Computed values

A Cl–Zn defect pair (Cl_O–Zn_Al) in corundum (alumina) (charge +1, spin 1/2, about C1 symmetry, nucleus: O with 4 Al at 1.88 to 2.05 Å, 2.39 Å from the atom with the most spin) was studied in PBEsol on HSE06 geometries, where its isotropic ¹⁷O hyperfine coupling a equals -17.5 MHz, its axial ¹⁷O hyperfine coupling b (A∥ = a + 2b) equals -33.6 MHz, its quadrupole coupling eQVzz/h of ¹⁷O equals -1.61 MHz and its net spin on the atom (in its Voronoi cell) equals 0.208 electrons. A B–N defect pair (B_Mg–N_O) in magnesium oxide in Fm-3m, no. 225 (charge -1, spin 1/2, about Cs symmetry, nucleus: O with 5 Mg at 1.95 to 2.05 Å, 2.81 Å from the atom with the most spin) was studied in r2SCAN on HSE06 geometries (remark: this charge is never the stable one; in a test radical the isotropic part was over 25% off the all-electron value), where its isotropic ¹⁷O hyperfine coupling a equals -33.8 MHz and its axial ¹⁷O hyperfine coupling b (A∥ = a + 2b) equals -4.51 MHz. Within DD-PBE0 on HSE06 geometries, a Si–Sr defect pair (Si_Hf–Sr_Hf) in baddeleyite-type hafnium oxide (charge -1, spin 1/2, about C1 symmetry, nucleus: O with 1 O at 2.08 Å and 3 Hf at 2.10 to 2.16 Å, with the most spin) (remark: this charge is never the stable one) is found to have an isotropic ¹⁷O hyperfine coupling a of -76.1 MHz, an axial ¹⁷O hyperfine coupling b (A∥ = a + 2b) of -82.6 MHz, a quadrupole coupling eQVzz/h of ¹⁷O of -6.85 MHz and a net spin on the atom (in its Voronoi cell) of 0.500 electrons. Within PBEsol on HSE06 geometries, La on Zr's site next to a vacancy of O in ZrSiO4 in I41/amd (charge -2, spin 1/2, about Cs symmetry, nucleus: O with 1 Si at 1.61 Å, 1 Zr at 2.08 Å and 1 La at 2.60 Å, 4.67 Å from the atom with the most spin) is found to have an isotropic ¹⁷O hyperfine coupling a of -5.93 MHz, an axial ¹⁷O hyperfine coupling b (A∥ = a + 2b) of -0.48 MHz, a quadrupole coupling eQVzz/h of ¹⁷O of -3.07 MHz and a net spin on the atom (in its Voronoi cell) of 0.005 electrons. An Y–vacancy defect pair (Y_Zr–V_O) in ordered Hf0.5Zr0.5O2 in Pc, no. 7 (polar orthorhombic phase, Hf and Zr in alternate (001) planes, charge 0, spin 1/2, on the O site with 1 Hf and 2 Zr at a mean 2.11 Å, about C1 symmetry, nucleus: O with 2 Zr at 2.10 to 2.36 Å and 2 Hf at 2.17 to 2.20 Å, 2.2 Å from the atom with the most spin) was studied in PBEsol on HSE06 geometries, where its isotropic ¹⁷O hyperfine coupling a equals -10.3 MHz, its axial ¹⁷O hyperfine coupling b (A∥ = a + 2b) equals -4.37 MHz and its net spin on the atom (in its Voronoi cell) equals 0.069 electrons. Within r2SCAN on HSE06 geometries, Cu on Ge's site in rutile GeO2 in P42/mnm (charge 0, spin 3/2, about Cs symmetry, nucleus: O with 2 Ge at 1.97 to 2.02 Å and 1 Cu at 1.98 Å, 1.98 Å from the atom with the most spin) (remark: in a test radical the isotropic part was over 25% off the all-electron value) is found to have an isotropic ¹⁷O hyperfine coupling a of -35.4 MHz and an axial ¹⁷O hyperfine coupling b (A∥ = a + 2b) of -18.4 MHz. Within DD-PBE0 on HSE06 geometries, N on O's site next to Ta on Zr's site in monoclinic ZrO2 in P21/c (charge +1, spin 1/2, on the O site with 3 Zr at a mean 2.09 Å, about C1 symmetry, nucleus: O with 1 Ta at 2.20 Å and 3 Zr at 2.20 to 2.30 Å, 2.84 Å from the atom with the most spin) (remark: this charge is never the stable one) is found to have an isotropic ¹⁷O hyperfine coupling a of -8.27 MHz, an axial ¹⁷O hyperfine coupling b (A∥ = a + 2b) of -3.90 MHz, a quadrupole coupling eQVzz/h of ¹⁷O of -1.77 MHz and a net spin on the atom (in its Voronoi cell) of 0.023 electrons. Mn replacing Y in cubic Y₂O₃ (charge +1, spin 3/2, on the Y site with 6 O at a mean 2.28 Å, about S6 symmetry, nucleus: O with 1 Mn at 2.00 Å and 3 Y at 2.34 to 2.36 Å, 2.0 Å from the atom with the most spin, mean of 6 alike) was studied in r2SCAN on HSE06 geometries (remark: in a test radical the isotropic part was over 25% off the all-electron value), where its isotropic ¹⁷O hyperfine coupling a equals -0.67 MHz and its axial ¹⁷O hyperfine coupling b (A∥ = a + 2b) equals 3.47 MHz. Within DD-PBE0 on HSE06 geometries, a substitutional Ir impurity at the In site (Ir_In) in bixbyite indium oxide in Ia-3, no. 206 (charge +1, spin 1/2, on the In site with 6 O at a mean 2.18 Å, about Ci symmetry, nucleus: O with 1 Ir at 2.01 Å and 3 In at 2.21 to 2.29 Å, 2.01 Å from the atom with the most spin, mean of 2 alike) is found to have an isotropic ¹⁷O hyperfine coupling a of -2.26 MHz, an axial ¹⁷O hyperfine coupling b (A∥ = a + 2b) of -7.30 MHz, a quadrupole coupling eQVzz/h of ¹⁷O of -4.24 MHz and a net spin on the atom (in its Voronoi cell) of 0.043 electrons. Within r2SCAN on HSE06 geometries, an In–In defect pair (In_Sn–In_Sn) in rutile tin dioxide (charge +1, spin 3/2, about C1 symmetry, nucleus: O with 2 Sn at 2.16 to 2.17 Å and 1 In at 2.29 Å, 2.93 Å from the atom with the most spin) (remark: a lower, rearranged state exists; a state with opposed spins is lower; the ground state is unsure; in a test radical the isotropic part was over 25% off the all-electron value) is found to have an isotropic ¹⁷O hyperfine coupling a of -27.1 MHz and an axial ¹⁷O hyperfine coupling b (A∥ = a + 2b) of -34.6 MHz. Within PBEsol on HSE06 geometries, a substitutional Ni impurity at the Ti site (Ni_Ti) in rutile titanium dioxide in P42/mnm, no. 136 (charge +2, spin 1, about Cs symmetry, nucleus: O with 1 Ni at 1.87 Å and 2 Ti at 1.92 to 2.09 Å, 2.62 Å from the atom with the most spin) (remark: a lower, rearranged state exists; the ground state is unsure; not a gapped ground state in this method) is found to have an isotropic ¹⁷O hyperfine coupling a of -2.17 MHz, an axial ¹⁷O hyperfine coupling b (A∥ = a + 2b) of -0.68 MHz, a quadrupole coupling eQVzz/h of ¹⁷O of -7.00 MHz and a net spin on the atom (in its Voronoi cell) of 0.027 electrons. Within DD-PBE0 on HSE06 geometries, a substitutional Fe impurity at the La site (Fe_La) in hexagonal lanthanum oxide in P-3m1, no. 164 (charge +3, spin 2, about C1 symmetry, nucleus: O with 1 Fe at 1.71 Å and 3 La at 2.63 to 2.87 Å, 1.71 Å from the atom with the most spin) (remark: this charge is never the stable one; a lower, rearranged state exists) is found to have an isotropic ¹⁷O hyperfine coupling a of -9.10 MHz, an axial ¹⁷O hyperfine coupling b (A∥ = a + 2b) of 8.56 MHz, a quadrupole coupling eQVzz/h of ¹⁷O of -6.02 MHz and a net spin on the atom (in its Voronoi cell) of 0.149 electrons. A substitutional Ru impurity at the Ti site (Ru_Ti) in tetragonal strontium titanate in I4/mcm, no. 140 (charge 0, spin 1, about C1 symmetry, nucleus: O with 1 Ti at 1.89 Å, 1 Ru at 2.00 Å and 3 Sr at 2.68 to 2.78 Å, 2.0 Å from the atom with the most spin) was studied in r2SCAN on HSE06 geometries (remark: some of the distortion may be the host's own; in a test radical the isotropic part was over 25% off the all-electron value), where its isotropic ¹⁷O hyperfine coupling a equals -1.64 MHz and its axial ¹⁷O hyperfine coupling b (A∥ = a + 2b) equals -2.79 MHz. A substitutional Bi impurity at the Hf site (Bi_Hf) in hafnon (hafnium silicate) (charge 0, spin 1/2, about D2d symmetry, nucleus: O with 1 Si at 1.63 Å, 1 Hf at 2.20 Å and 1 Bi at 2.21 Å, 2.21 Å from the atom with the most spin, mean of 4 alike) was studied in hybrid DFT (HSE06), where its isotropic ¹⁷O hyperfine coupling a equals -64.3 MHz, its axial ¹⁷O hyperfine coupling b (A∥ = a + 2b) equals -16.7 MHz, its quadrupole coupling eQVzz/h of ¹⁷O equals 4.05 MHz, its field-gradient asymmetry η equals 0.80, its net spin on the atom (in its Voronoi cell) equals 0.098 electrons and its net s spin on the atom (in its PAW sphere) equals 0.008 electrons. Within PBEsol on HSE06 geometries, a S–vacancy defect pair (S_O–V_Zn) in wurtzite zinc oxide (charge +1, spin 1/2, about C1 symmetry, nucleus: O with 4 Zn at 1.93 to 2.01 Å, 3.7 Å from the atom with the most spin) is found to have an isotropic ¹⁷O hyperfine coupling a of -6.64 MHz, an axial ¹⁷O hyperfine coupling b (A∥ = a + 2b) of -4.27 MHz, a quadrupole coupling eQVzz/h of ¹⁷O of -0.88 MHz and a net spin on the atom (in its Voronoi cell) of 0.027 electrons. Within PBEsol on HSE06 geometries, a Be–Li defect pair (Be_Ga–Li_Ga) in monoclinic gallium oxide (charge -2, spin 1/2, on the Ga site with 4 O at a mean 1.84 Å and the Ga site with 6 O at a mean 2.00 Å, about C1 symmetry, nucleus: O with 1 Be at 1.69 Å, 1 Ga at 1.88 Å and 1 Li at 2.26 Å, with the most spin) is found to have an isotropic ¹⁷O hyperfine coupling a of -27.6 MHz, an axial ¹⁷O hyperfine coupling b (A∥ = a + 2b) of -98.1 MHz, a quadrupole coupling eQVzz/h of ¹⁷O of -8.57 MHz and a net spin on the atom (in its Voronoi cell) of 0.649 electrons. A F–S defect pair (F_O–S_O) in quartz (silica) in P3221, no. 154 (charge 0, spin 1/2, about C1 symmetry, nucleus: O with 2 Si at 1.62 Å, 3.3 Å from the atom with the most spin) was studied in DD-PBE0 on HSE06 geometries (remark: this charge is never the stable one), where its isotropic ¹⁷O hyperfine coupling a equals -6.78 MHz, its axial ¹⁷O hyperfine coupling b (A∥ = a + 2b) equals -1.16 MHz, its quadrupole coupling eQVzz/h of ¹⁷O equals -5.46 MHz and its net spin on the atom (in its Voronoi cell) equals 0.015 electrons.